Calculated properties

1. SrCuTeF (P4/nmm, no. 129), free holes: r2SCAN + SOC Seebeck coefficient at 600 K and a carrier concentration of 1e+18 cm⁻³ 592 μV K⁻¹, Seebeck coefficient at 600 K and a carrier concentration of 1e+19 cm⁻³ 395 μV K⁻¹, Seebeck coefficient at 600 K and a carrier concentration of 1e+20 cm⁻³ 208 μV K⁻¹, Seebeck coefficient at 600 K and a carrier concentration of 1e+21 cm⁻³ 89 μV K⁻¹
2. antimony(III) sulfide (P2_1/m, no. 11), conduction-band electrons: r2SCAN + SOC (remark: The undoped crystal's own electrons and holes change the coefficient by 10 μV/K or more up to 10¹⁸ per cm³ at 900 K, and the second set's often at heavier doping and lower temperature too. Those values hang on the gap, and on giving electrons and holes the same relaxation time. r2SCAN usually makes a gap too narrow. HSE06 gives these bands a gap of 1.41 eV) Seebeck coefficient at 600 K and a carrier concentration of 1e+18 cm⁻³ -600 μV K⁻¹, Seebeck coefficient at 600 K and a carrier concentration of 1e+19 cm⁻³ -403 μV K⁻¹, Seebeck coefficient at 600 K and a carrier concentration of 1e+20 cm⁻³ -216 μV K⁻¹, Seebeck coefficient at 600 K and a carrier concentration of 1e+21 cm⁻³ -77 μV K⁻¹